crystal; space group; case; functional; remark; result
gaseous AlH2(hmds); -; name: (bis(trimethylsilyl)amido)dihydridoaluminium; binary-encounter-Bethe (BEB) theory on G0W0 levels//ωB97X-D3(BJ); not checked against measurements; "total electron-impact ionization cross section at 10 eV 0.109 Å²; total electron-impact ionization cross section at 12 eV 1.05 Å²; total electron-impact ionization cross section at 15 eV 4.53 Å²; total electron-impact ionization cross section at 20 eV 12.5 Å²; total electron-impact ionization cross section at 30 eV 23.2 Å²; total electron-impact ionization cross section at 50 eV 31.0 Å²"
alpha-quartz SiO₂; -; (Ge_Si + Ga_Si) complex, charge +1, spin 1, about C1 symmetry, nucleus: O with 1 Ge at 1.83 Å and 1 Ga at 1.95 Å, with the most spin; hybrid DFT (HSE06); -; net p spin on the atom (in its PAW sphere) 0.711 electrons
added Ag atom in a-Ta₃₆Si₁₄N₅₀; -; relaxed from the largest voids, mean over sites; DFT (r2SCAN); "this method missed its lab check; a learned potential made the glass; other atoms move most in some hops; some hops don't start from their lowest state; the glass settled further at some sites; an estimate, as the glass settled further at some sites; single hops understate the barrier to diffusion"; solution energy at the easiest hop's saddle (against bulk Ag) 3.26 eV
CuAu-I ordered InGaAs2; P-4m2; S on As's site next to a vacancy of In, an ordered alloy, in its lowest form at each charge; DFT (r2SCAN); "the spin is unsure; not checked against measurements"; "relaxation volume (charge 0) -24.2 Å³; slope of the formation energy with tensile biaxial strain in the (001) plane (charge 0) 162 meV/%; slope of the formation energy with tensile strain under uniaxial stress along [100] of the tetragonal cell (charge 0, minimum over orientations) 51 meV/%; slope of the formation energy with tensile strain under uniaxial stress along [100] of the tetragonal cell (charge 0, maximum over orientations) 109 meV/%"
polar Pca2₁ phase of ZrO₂ with 12.5 cat.% Gd and compensating vacancies on 3.12% of O sites; -; (001) film at +2% biaxial strain, one quasi-random Zr28Gd4O62 cell, single domain, axis 1 the long one and 3 along the polarization as counted from fluorite; DFT (r2SCAN); "not checked against measurements; a more distorted form of the stress-free polar phase is lower"; "piezoelectric constant e33 -1.76 C/m²; piezoelectric constant e31 -2.49 C/m²; piezoelectric constant e32 -1.71 C/m²; piezoelectric constant e15 -0.36 C/m²; piezoelectric constant e24 0.57 C/m²"
bare (001) surface of monoclinic ZrO₂; -; etch step CH2F2(g) → CH2F (on 1 O and 1 Zr) + F (on 2 Zr), with the surface's Zr-O parted (CH2F2 breaking its C-F bond), 1.07 nm² cell; r²SCAN+rVV10; the surface is metastable, as it has a lower form; "F-C distance at the transition state (a bond that the reaction breaks) 2.12 Å; lower bound on the transition state's imaginary frequency 373 cm-1"
In-site-doped In₂O₃ (Ia-3) with [Hf]/([Hf] + [In]) = 1.56% (4.8×10²⁰ cm⁻³); -; periodic array of neutral dopants, site beside 6 O, at the undoped r2SCAN lattice, site symmetry 2, no spin-orbit coupling; LAK on r²SCAN geometries; "the same calculation in HSE06 missed its lab check; another form is close in energy, and other methods may prefer it"; "Fermi level above the valence band edge 2.755 eV; rise of the absorption edge 0.846 eV; optical effective mass of the electrons 0.339 m_e; unscreened plasma energy 1.39 eV"
beta-Ga₂O₃; C2/m; point defect Mo_Ga, charge +1, spin 1, on the Ga site with 6 O at a mean 2.00 Å, about C1 symmetry, nucleus: Ga with 4 O at 1.82 to 1.87 Å, 3.36 Å from the atom with the most spin; r²SCAN on HSE06 geometries; "the isotropic part lacks core polarization; in a test radical the isotropic part was over 25% off the all-electron value"; "isotropic ⁶⁹Ga hyperfine coupling a 42.8 MHz; axial ⁶⁹Ga hyperfine coupling b (A∥ = a + 2b) 1.78 MHz"